1. CuAg2Sn4 (C2/m): optB88-vdW (remark: doubtful: it includes the strain energy of another functional's geometry) formation energy 0.03 eV/atom
2. Ca3Mn2N4 (C2/m), ferromagnetic: WC (remark: doubtful: it includes the strain energy of another functional's geometry) formation energy -1.07 eV/atom
3. Ag2Ga2SSe3 (P1), 58% unlike-species pairs, P1 ordering: r²SCAN formation energy -0.49 eV/atom
4. AlNi12Si3 (P4/mmm): r²SCAN formation energy -0.43 eV/atom
5. CoMnSnZr (F-43m): RPA@r²SCAN formation energy -0.25 eV/atom
6. ReSe4Sn (C2/m): GGA-PBEsol (remark: doubtful: it includes the strain energy of another functional's geometry) formation energy -0.12 eV/atom
7. AlAuO2 (I-42d): r²SCAN formation energy -1.80 eV/atom
8. Ga2Pt3 (P-3m1): RPA@r²SCAN formation energy -0.44 eV/atom
9. Al2NiRu4W (R-3m): SevenNet-l3i5 (machine-learned potential) formation energy -0.38 eV/atom
10. Ga3V2 (P-1): GGA-PBEsol (remark: doubtful: it relaxed to a cell whose proportions differ from the given one's by over 8%) formation energy -0.20 eV/atom
11. HfMgO3 (P4mm): SevenNet-l3i5+D3(BJ) (machine-learned potential) formation energy -2.91 eV/atom
12. CoFe6Pt2Rh (P4mm): r²SCAN (remark: doubtful: it includes the strain energy of another functional's geometry) formation energy -0.18 eV/atom
13. PdPt6 (C2/m): GGA-PBEsol formation energy -0.01 eV/atom
14. Hf2Ta3W3 (Immm): r²SCAN+SOC (remark: doubtful: it includes the strain energy of another functional's geometry) formation energy 0.06 eV/atom
15. Al4Co5Ti (P4/mmm): r²SCAN (remark: doubtful: it includes the strain energy of another functional's geometry) formation energy -0.53 eV/atom
16. GeO4Sn (P21/c): SCAN (remark: doubtful: it includes the strain energy of another functional's geometry) formation energy -1.87 eV/atom
17. Ag2LiMg3 (P4/mmm): GGA-PBEsol formation energy -0.20 eV/atom
18. Co4Ge5Ta (P4/mmm): r²SCAN+rVV10 formation energy 0.08 eV/atom
19. GePSe (C2/m): rev-vdW-DF2 formation energy -0.07 eV/atom
20. B7N5P2 (I-4m2): GGA-PBEsol formation energy -0.70 eV/atom
21. BaPd5 (F-43m): HSE (remark: doubtful: it includes the strain energy of another functional's geometry) formation energy -0.29 eV/atom
22. N3Zr4 (R3m): LAK (remark: doubtful: it includes the strain energy of another functional's geometry) formation energy -1.57 eV/atom
23. MnCuPt6 (I4/mmm): SevenNet-l3i5 (machine-learned potential) formation energy -0.21 eV/atom
24. MgO6Si2Sn (R-3), 25% unlike-species pairs, R3 ordering: r²SCAN+rVV10 formation energy -2.73 eV/atom